DFT results

- monoclinic NpCuSe2 in #14: OFR2 magnetization M 1.00 Bohr magnetons per atom
- tetragonal Al3B2Sb5 in #119, (001) plane strained biaxially by -4.5%: r2SCAN meta-GGA calculated smallest direct gap 0.482 eV
- tetragonal KRb3Li4Te4 in #107, (001) plane strained biaxially by -0.5%: HSE06 hybrid DFT cell parameter a 6.918 Å, c 15.89 Å, crystal density 3.639 g/cc, mean NN distance 3.114 Å, shortest center-to-vertex distance in the Rb coordination polyhedron 3.633 Å, longest Rb bond length in the first coordination shell 3.787 Å
- α-KrF2 in #139: vdW-DF2 (remark: doubtful) directionally averaged hole effective mass (harmonic mean) 4.431 m0
- cubic TiRhCuSn in #216: PET-MAD-S 1.6 (machine-learned potential) (remark: doubtful: the cell is unstable against strain in DFT) longitudinal sound velocity vl (polycrystalline) 4.793 km/s, speed of sound (shear waves, polycrystal) 2.098 km/s, θD^el 283.8 K
- monoclinic GeO2 in #12: HSE06 hybrid DFT calculated smallest direct gap 5.599 eV [experiment: GeO2 (rutile, P42/mnm): band gap 4.68 eV]
- rhombohedral NiNa2Mn2O6 in #146, keeping the NiAg2Mn2O6 lattice: PBEsol+DMFT calculated band-gap energy 2.30 eV
- RuIr in Pmma: r2SCAN meta-GGA volume 13.9 Å^3/atom
- hexagonal Mo3InC2 in #194: TPSS calculated band-gap energy 0.00 eV
- monoclinic Mg4ZnSeTe4 in #8, under biaxial strain of +2.25% in the (001) plane, other dimensions fixed: r2SCAN meta-GGA elastic strain energy 8.830 meV/atom, direction-averaged in-plane stress σip (positive for tension) 1.928 GPa
- rhombohedral Sr2MnBr6 in #148, keeping the Ca2MnBr6 lattice: r²SCAN+rVV10 calculated band-gap energy 3.23 eV
- hexagonal ZrO in #189, pressure: 15 GPa: WC average DOS within approximately ±0.2 eV of the Fermi level 0.041 states/eV per atom
- Au2GeO3 in Cc: r2SCAN meta-GGA volume 15.4 Å^3/atom
- Zn3STe2 in C222, -1.5% biaxial strain in the (001) plane: DFT (PBEsol) volume 22.1 Å^3/atom
- B1 InN: HSEsol calculated smallest direct gap 1.799 eV [experiment: InN (wurtzite, P63mc): band gap 0.7 eV (298 K, approximate)]
- tetragonal PtCo3Ag3Cu in #115: DFT-LDA (remark: doubtful: it includes the strain energy of another functional's geometry) E_f 0.30 eV atom⁻¹
- BaPbScTiO6 in F-43m: r2SCAN meta-GGA spin polarization near the Fermi level -89.06 %, maximum spin magnetic moment on a single atom 0.181 μB
- TaRuCoAl in Pmmm: DFT (PBEsol) incompressibility 229 GPa
- tetragonal CTe2 in #136: PBEsol+D3(BJ) calculated smallest direct gap 1.541 eV
- tetragonal Ti4Ta4TeSe3 in #107: r²SCAN+D3(BJ) average DOS within approximately ±0.4 eV of the Fermi level 0.575 states/eV per atom, GH 47.65 GPa, polycrystalline Young's modulus (Hill) 116.9 GPa, c13 27.73 GPa, c33 63.62 GPa, c44 29.99 GPa
- tetragonal Ba4SbTe2Br in #139: r2SCAN meta-GGA E_f -1.99 eV atom⁻¹
- GaAsO4 in C2/m: r2SCAN meta-GGA E_f -1.55 eV atom⁻¹ [experiment: GaAsO4 (P3121): formation enthalpy -240.6 kcal/mol (298 K)]
- orthorhombic SrCaIr2Al6 in #38: M11-L average DOS within approximately ±0.2 eV of the Fermi level 0.530 states/eV per atom
- CsPdO6Br in P312: DFT (PBEsol) average electron effective mass 1.51 m0